formula & system & theory & remark & result \\
\hline
surface reaction MoCl$_2$_ads → MoCl_ads + Cl_ads on Mo(110) with 7.1 × 10¹⁴ cm⁻² of preadsorbed Cl & slab cell with a surface area of 1.12 nm² & harmonic transition-state theory on optB88-vdW//rev-vdW-DF2 & the same calculation in rev-vdW-DF2 missed its lab check on clean surfaces' barriers; the layer rearranges into a higher form than its reference, and a lower one may exist; the saddle has no imaginary mode on a rigid slab & log10 of the forward rate constant in s⁻¹ at 200 °C 6.0; log10 of the forward rate constant in s⁻¹ at 300 °C 7.2; log10 of the forward rate constant in s⁻¹ at 400 °C 7.9; log10 of the reverse rate constant in s⁻¹ at 300 °C, per site at unit coverages 7.9 \\
breakdown of Al(CH$_3$)$_3$Cl already adsorbed on Al/Co-terminated CoAl(110) into Al(CH$_3$)$_2$Cl* and CH$_3$* & - & harmonic transition-state theory on optB88-vdW//rev-vdW-DF2 & the same calculation in rev-vdW-DF2 missed its lab check on barriers; no saddle, as the path falls straight to the products; further bonds break past the saddle & log10 of the forward rate constant in s⁻¹ at 200 °C 6.3; log10 of the forward rate constant in s⁻¹ at 300 °C 6.9; log10 of the forward rate constant in s⁻¹ at 400 °C 7.4; log10 of the reverse rate constant in s⁻¹ at 300 °C, per site at unit coverages -0.7 \\
reaction Ni(dmap)2* → Ni(CH3N(CH3)CHCH(CH3)O)(dmap)* + H* on Si-terminated NiSi2(111) & dmap: 1-dimethylamino-2-propoxide & harmonic transition-state theory on r2SCAN+rVV10//rev-vdW-DF2 & the same calculation in rev-vdW-DF2 missed its lab check on barriers & log10 of the forward rate constant in s⁻¹ at 200 °C -8.0; log10 of the forward rate constant in s⁻¹ at 300 °C -4.3; log10 of the forward rate constant in s⁻¹ at 400 °C -1.7; log10 of the reverse rate constant in s⁻¹ at 300 °C, per site at unit coverages -21.1; base-10 logarithm of the reactive sticking coefficient at 300 °C -8.5 \\
the reaction C2H6* → 2 CH3* on Ru/Si-terminated CsCl-type RuSi(110) & - & harmonic transition-state theory on RPBE//rev-vdW-DF2 & the reactant is unbound in this method, so this means little & log10 of the forward rate constant in s⁻¹ at 200 °C -19.6; log10 of the forward rate constant in s⁻¹ at 300 °C -14.3; log10 of the forward rate constant in s⁻¹ at 400 °C -10.5 \\
the reaction CH3NH* → CH3N* + H* on Al-terminated Al3Ti(110) & - & harmonic transition-state theory on rev-vdW-DF2 & this method missed its lab check on barriers & log10 of the forward rate constant in s⁻¹ at 200 °C 5.9; log10 of the forward rate constant in s⁻¹ at 300 °C 7.1; log10 of the forward rate constant in s⁻¹ at 400 °C 8.0; log10 of the reverse rate constant in s⁻¹ at 300 °C, per site at unit coverages 4.9 \\
the reaction ZnF* + H* → Zn* + HF* on Rh(111) & - & harmonic transition-state theory on r2SCAN+rVV10//rev-vdW-DF2 & the same calculation in rev-vdW-DF2 missed its lab check on barriers; the saddle is only one stage's, and another may be higher; DFT didn't follow the whole path; the slab's lower magnetic state isn't used & base-10 logarithm of the per-site forward rate constant in s⁻¹ at 200 °C and unit coverages 2.4; base-10 logarithm of the per-site forward rate constant in s⁻¹ at 300 °C and unit coverages 4.2; base-10 logarithm of the per-site forward rate constant in s⁻¹ at 400 °C and unit coverages 5.5; log10 of the reverse rate constant in s⁻¹ at 300 °C, per site at unit coverages 12.6 \\
PF$_3$_ads → PF$_2$_ads + F_ads on aluminum-terminated RuAl(100) & - & harmonic transition-state theory on rev-vdW-DF2 & this method missed its lab check on barriers; an adsorbate has partly split; the saddle has no imaginary mode on a rigid slab & log10 of the forward rate constant in s⁻¹ at 200 °C 12.0; log10 of the forward rate constant in s⁻¹ at 300 °C 12.0; log10 of the forward rate constant in s⁻¹ at 400 °C 12.1 \\
dissociation of adsorbed SiI$_3$CH$_3$ into SiI$_2$CH$_3$* and I* on Si-terminated t-WSi$_2$(112) (tetragonal) & - & harmonic transition-state theory on rev-vdW-DF2 & this method missed its lab check on barriers & log10 of the forward rate constant in s⁻¹ at 200 °C 10.4; log10 of the forward rate constant in s⁻¹ at 300 °C 10.9; log10 of the forward rate constant in s⁻¹ at 400 °C 11.2; log10 of the reverse rate constant in s⁻¹ at 300 °C, per site at unit coverages -2.8; base-10 logarithm of the reactive sticking coefficient at 300 °C -0.3 \\